DFT results

hybrid DFT (HSE06) run on BiScInSbTe6, ultrathin sheet (remark: doubtful) finished: ionization potential = 5.4 eV
DFT (PBEsol) run on hexagonal Cs2GeCS (P-6m2, #187), (11-20) face, 7.1 Å slab (remark: doubtful: the cells may differ in a second way, such as a distortion that only some of them made, so their differences needn't come from the stated change) finished: work function = 3.6 eV
DFT (PBEsol) run on hexagonal TaNb2N3 (P-6m2, #187), Nb_Ta^× defect, cell size N_atoms = 24 finished: density of states within about 0.4 eV of the Fermi level = 0.113 states/eV per atom
DFT (PBE) run on orthorhombic ZrTiSi4 (F222, #22), (110) face, 4.3 Å slab (remark: doubtful: the cells may differ in a second way, such as a distortion that only some of them made, so their differences needn't come from the stated change) finished: density of states within about 0.2 eV of the Fermi level = 0.459 states/eV per atom